First-principles data

Task: estimate the RPBE on r²SCAN+rVV10 geometries result for a ferroelectric o-phase (Pca21) Hf0.5Zr0.5O2 (111) layer between two grounded Ru (0001) contacts (6 cation planes thick, ordered alloy, hcp Ru strained to fit the film, abrupt single-domain model, polarization counted from cubic fluorite, with Nb in place of the metal of the electrode's first plane at its top interface, polarized away from the top interface) (remark: the same calculation in HSE06 missed its lab check).
Answer: electron barrier (interface that the polarization points away from) 0.84 eV, electron barrier (interface that the polarization points toward) 1.80 eV, hole barrier (interface that the polarization points away from) 3.31 eV and hole barrier (interface that the polarization points toward) 2.35 eV

Task: estimate the CCSD(T)//ωB97X-D3(BJ) result for gaseous YCl2(NEt2) (name: dichloro(diethylamido)yttrium) (remark: not checked against measurements).
Answer: vertical ionization energy 8.21 eV, adiabatic ionization energy 7.70 eV, vertical electron affinity 0.16 eV, adiabatic electron affinity (the anion is rearranged) 1.06 eV and anion vertical detachment energy (the anion is rearranged) 1.26 eV

Q: What does HSE06 give for N_{i}–N_{i} in 4H-silicon carbide (in its lowest form at each charge) (remark: not checked against measurements)?
A: The transition level above the valence band top at a hydrostatic volume change of -1.5% (0/-2) is 2.776 eV, the transition level above the valence band top at a hydrostatic volume change of +1.5% (0/-2) is 2.760 eV, the transition level above the valence band top at -2% biaxial strain in the (001) plane (0/-2) is 2.637 eV, the transition level above the valence band top at -1% strain under uniaxial stress along [100] in the most favourable orientation (0/-2) is 2.705 eV and the transition level above the valence band top at +1% strain under uniaxial stress along [100] in the most favourable orientation (0/-2) is 2.821 eV.

Task: estimate the PBE0-D3(BJ)/SMD//B3LYP-D4 with no outer waters and a literature proton hydration energy result for the acid dissociation [Fe(C2HO4)(H2O)4]⁺ ⇌ [Fe(C2O4)(H2O)4] + H⁺ in water (ligand, in any protonation state: oxalate) (remark: the same calculation in ωB97M-V/SMD missed its lab check; the method's mean absolute error on like measurements is 4.1 log units).
Answer: pKa at 25 °C 1.7